Computed values

At the PBEsol level, crystalline silicon incorporating 3 C, 1 O and 1 H as extra atoms (total charge −1, structure no. 714855) shows an energy difference ΔE with respect to the starting configuration of -2.54 eV.